{"compound": "ZrHfCN", "space_group": "R3m, #160", "method": "PET-OMAD-S (machine-learned potential)", "volume [Å³/atom]": 12.0}
{"compound": "SrPbSn2O6", "space_group": "I-42m", "system": "-0.5% uniaxial strain along [110]", "method": "DFT-PBE", "mean transverse strain [%]": 0.130}